Simulation summary

Crystal	Symmetry	System	Functional	E<sub>form</sub> [eV atom⁻¹]
Y<sub>2</sub>ZnNiSe<sub>5</sub>	Cm	-	r2SCAN+rVV10	-1.42
GaZr<sub>2</sub>MoN<sub>5</sub>	P1	NSP calculation	r2SCAN	-1.09
LaCoInO5	R-3	-	r2SCAN+U	-2.15
Sr<sub>3</sub>SnOS<sub>4</sub>	Cmc2<sub>1</sub>	-	r2SCAN	-2.01